{"compound": "Ba4Cu8Se7Te", "space_group": "Pm, #6", "method": "r2SCAN", "remark": "doubtful: it includes the strain energy of another functional's geometry", "E_mix (ref. BaCu2Te2 and BaCu2Se2, both Pnma) [meV atom⁻¹]": 13.92}